First-principles data

OFR2 run on WSeS [C2/m] (remark: doubtful: it includes the strain energy of another functional's geometry) finished: enthalpy of mixing ΔH_mix from the P63/mmc end members WSe2 and WS2 = 0.794 meV per atom
HSE06+D3(BJ) run on W4Se7S [Cm] (remark: doubtful: it includes the strain energy of another functional's geometry) finished: enthalpy of mixing ΔH_mix from the P63/mmc end members WSe2 and WS2 = 2.594 meV per atom